Calculated properties

## elementary step Zn(C2H5)* → Zn* + C2H5* on the (111) surface of iridium
RPBE//rev-vdW-DF2 results
remark: no saddle, as the path falls straight to the products
energy of the highest point on the proposed path relative to the adsorbed reactant: 0.65 eV